{"formula": "FeCu", "sg": "P4/mmm", "case": "(110) surface, 7.0 Å film", "xc": "RPBE", "remark": "doubtful: it includes the strain energy of another functional's geometry", "surface formation energy [J/m²]": 1.51}
{"formula": "orthorhombic TiVO₄", "sg": "Cmmm, no. 65", "case": "(100)-oriented surface, d_slab = 13.0 Å", "xc": "PBE", "surface formation energy [J/m²]": 0.21}